DFT results

Crystal  Symmetry  Case  Method  Result
K6ZnTe4  P6_3mc  (0001) biaxial strain, ε = -2%  PBE  theoretical Eg (direct) 1.742 eV
ordered Sc0.25Al0.75N  Pm-3m  +3% axial strain along [110] at fixed cross-section  PBEsol  strain energy per atom 12.62 meV atom⁻¹; tension-positive uniaxial stress 14.45 GPa